DFT results

Formula & Symmetry & Theory & Result \\
\hline
IrNiLa$_{2}$C$_{4}$ & Pmm2, no. 25 & r2SCAN+rVV10 & formation energy -0.38 eV atom⁻¹ \\
Nb$_{2}$PbCCl$_{2}$ & P-3m1, no. 164 & r2SCAN+rVV10 & mass density 6.72 g cm⁻³; ΔE vs. competing phases 23 meV per atom; atomisation energy per atom 5.52 eV atom⁻¹; D(E$_{F}$) 0.26 per eV per atom \\
Re$_{2}$Sc$_{2}$C$_{3}$ & C2/m, no. 12 & r2SCAN+rVV10 & mass density 9.30 g cm⁻³; ΔE vs. competing phases 120 meV per atom; atomisation energy per atom 7.19 eV atom⁻¹; D(E$_{F}$) 0.34 per eV per atom \\
Mg$_{4}$SrSe$_{5}$ & Imm2, no. 44 & r2SCAN meta-GGA & mass density 3.43 g cm⁻³; atomisation energy per atom 3.67 eV atom⁻¹ \\